Within BEEF-vdW, tetragonal intermetallic MoPt9Cu2 [#123] is found to have a density of states within about 0.4 eV of the Fermi level of 0.980 states/eV per atom.